[HSE] Nb1 Ta2 W5 (Amm2) (remark: doubtful: it includes the strain energy of another functional's geometry): energy per atom referenced to the I4/mmm atomic arrangement = 4.496 meV per atom
[WC] Ni2 Pd1 Sn4 (R3̄m): electronic density of states near the Fermi level (within about 0.2 eV) = 0.362 states/eV per atom